DFT results

crystal	symmetry	functional	result
Nb3Fe8Sn	P3m1, trigonal	r²SCAN	μ_0M_s 1.21 T; spin polarization at the Fermi level 30 %
FeNi9Si2	P4/mmm	r²SCAN	μ_0M_s 0.58 T; spin polarization at the Fermi level -56 %
AgCr(PO4)2	P-1, triclinic	r2SCAN+U	μ_0M_s 0.080 T; spin polarization at the Fermi level 36 %
Rb2NaAmF6	I4/m, tetragonal	r²SCAN	μ_0M_s 0.39 T
MnCo6As4	P-6m2, hexagonal	r²SCAN	μ_0M_s 0.63 T; spin polarization at the Fermi level 0.0 %
V7S8	P3121, trigonal	r²SCAN	μ_0M_s 0.048 T
Sc3ZrIr4	R-3m, rhombohedral	r²SCAN	μ_0M_s 0.074 T; spin polarization at the Fermi level 39 %
Fe4Pd15Pt	P4/mmm, tetragonal	r²SCAN	μ_0M_s 0.76 T; spin polarization at the Fermi level -58 %
Fe8Sn2B3	Pmmn, orthorhombic	r²SCAN	μ_0M_s 1.42 T; spin polarization at the Fermi level -47 %
Tl3U3NpS8	R-3m, rhombohedral	r2SCAN+rVV10	μ_0M_s 0.33 T; spin polarization at the Fermi level 100 %
NiRh2Cu	Pmm2, orthorhombic	r²SCAN	μ_0M_s 0.51 T; spin polarization at the Fermi level -5 %
Pd3Pt2Au2	P-1, triclinic	r²SCAN	μ_0M_s 0.11 T; spin polarization at the Fermi level -33 %
Na4Ag3PbF12	Im-3, cubic	r²SCAN	μ_0M_s 0.13 T
Ba14SrPt	Amm2, orthorhombic	r²SCAN	μ_0M_s 0.004 T; spin polarization at the Fermi level 2 %
Fe3NbV2(PO4)6	R3	r2SCAN+U	μ_0M_s 0.13 T
C7H9CoNO7	P-1, triclinic	r2SCAN+U+rVV10	μ_0M_s 0.16 T
TaMnGe	Pnma	r²SCAN	μ_0M_s 0.57 T; spin polarization at the Fermi level -16 %
NaCo2TeO6	R3	r2SCAN+U	μ_0M_s 0.32 T
Li4VCl6F	R3m	r2SCAN+U	μ_0M_s 0.090 T
CoNi2	P21/m	r²SCAN	μ_0M_s 1.21 T; spin polarization at the Fermi level -75 %
Mn2AuBr8	C2/m, monoclinic	r2SCAN+U+rVV10	μ_0M_s 0.32 T; spin polarization at the Fermi level 100 %
Ti2RhAu6	C2/m, monoclinic	r²SCAN	μ_0M_s 0.010 T; spin polarization at the Fermi level 4 %
KUSe2Cl	P21/m, monoclinic	r2SCAN+rVV10	μ_0M_s 0.15 T; spin polarization at the Fermi level 100 %
Rb2Bi2PaS6	C2/m, monoclinic	r2SCAN+rVV10	μ_0M_s 0.035 T
ScTiNi14	P4/mmm	r²SCAN	μ_0M_s 0.46 T; spin polarization at the Fermi level -80 %
MgZrFe4	F-43m, cubic	r²SCAN	μ_0M_s 1.07 T; spin polarization at the Fermi level -70 %
Ti3Rh2Au	P4/mmm, tetragonal	r²SCAN	μ_0M_s 0.23 T; spin polarization at the Fermi level 2 %
HfVMn2	Fm-3m, cubic	r²SCAN	μ_0M_s 0.51 T; spin polarization at the Fermi level -42 %
LaSc2Fe	P4/mmm, tetragonal	r²SCAN	μ_0M_s 0.074 T; spin polarization at the Fermi level -31 %
Sr6UO8	Fm-3m	r2SCAN+U	μ_0M_s 0.086 T
MnTi4Te8	R-3m, rhombohedral	r2SCAN+rVV10	μ_0M_s 0.23 T; spin polarization at the Fermi level 64 %
Cs2CeNp2Se6	C2/m, monoclinic	r2SCAN+rVV10	μ_0M_s 0.23 T